Calculated properties

Formula	Symmetry	Case	Functional	Result
Sc3AgAl3Ge2	P31m, trigonal	neutral antisite aluminum on the scandium sublattice, 27-atom cell	HSE06	density of states within about 0.4 eV of the Fermi level 0.374 states/eV per atom
SrVSbO6	Cm, monoclinic	-	PBEsol	volume 13.9 Å³/atom
Rb2SrCaAs2	P-4m2, tetragonal	neutral antisite rubidium on the strontium sublattice, 24-atom cell, from the pure elements	r2SCAN	formation energy 2.87 eV
BaCaIrGa (11-20) surface	R3m, rhombohedral	4.3 Å film	r2SCAN+D3(BJ)-ATM+SOC	work function 2.51 eV